Computed values

- trigonal Zn₂Cu₂CaBa in P3̄m1, No. 164, in the BaCaAg₂Zn₂ lattice: r²SCAN (remark: without LO-TO splitting) highest zone-center phonon frequency 186 cm⁻¹
- rhombohedral AlInPAs in R3m, No. 160, at a pressure of 2 GPa: r²SCAN lattice constant a 4.060 Å, lattice constant c 19.85 Å, density 4.355 g/cm³, mean distance to the nearest neighbour 2.413 Å, shortest distance from P to its first shell of neighbours 2.338 Å, longest distance from P to its first shell of neighbours 2.511 Å
- trigonal Mo₂TaSiC₄ in P3m1, No. 156: r²SCAN resistivity from phonons at 300 K (in the basal plane) 34.45 μΩ cm, resistivity from phonons at 300 K (along c) 310.6 μΩ cm, electron-phonon coupling constant λ 0.568, electrons' mean free path at 300 K 5.318 nm
- Ba2MgCdGa6 in C222: DFT-LDA density of states within about 0.4 eV of the Fermi level 0.341 states/eV per atom, energy of mixing from BaMgGa3 and BaCdGa3 in the I-4m2 structure 0.699 meV/atom